Calculated properties

Formula  Space group  Case  Theory  Result
cubic GaAs  F-43m, #216  interstitial F at the core of the 30° Shockley partial dislocation with As core atoms, Burgers vector 1/6⟨112⟩, line along ⟨110⟩, glide plane (111), core structure: glide set, with its core atoms paired along the line, one defect per 16.0 Å of line  r2SCAN  distance between fluorine and its closest atom in the bulk, charge -1 2.30 Å; Löwdin partial charge of F in the bulk for the -1 charge state -0.52 e
cubic Au  Fm-3m, #225  F_i at the 1/2⟨110⟩ 60° dislocation, Burgers vector 1/2⟨110⟩, line along ⟨110⟩, glide plane (111), one defect per 8.7 Å of line  PBEsol  d<sub>NN</sub>(F) at the dislocation core 2.24 Å; Löwdin charge on F at the dislocation core -0.62 e; distance from the dislocation core center to the most stable site 2.9 Å; percentage excess in Voronoi volume at its preferred site in the pristine core 2.9 %